DFT results

| Crystal | Theory | Shortest adsorbate-to-substrate C–Ir bond distance [angstrom] | Shortest adsorbate-to-substrate O–Ir bond distance [angstrom] | d_max(C-H) within the adsorbate [angstrom] | r(C–C) within the adsorbate [angstrom] | C–O bond length in the adsorbate [angstrom] |
|---|---|---|---|---|---|---|
| Ir(211) with adsorbed CHCH(CH)O | rev-vdW-DF2 | 2.06 | 2.01 | 1.11 | 1.52 | 1.43 |